At the revTPSS level, Cd2Pb2SeTe3 (Pmm2, No. 25) (remark: doubtful: it includes the strain energy of another functional's geometry) shows a ΔEf of -0.36 eV/atom. According to rev-vdW-DF2, the ruthenium bismuth chloride RuBi4Cl2 (I4/m, No. 87) has a ΔEf of -0.43 eV/atom. According to r2SCAN-L, Ga4InAs2Sb3 (Imm2) (remark: doubtful: it includes the strain energy of another functional's geometry) has a ΔEf of -0.27 eV/atom. At the MS-PBEl level, Sn6S2PoTe3 (C2/m) (remark: doubtful: it includes the strain energy of another functional's geometry) shows a ΔEf of -0.21 eV/atom.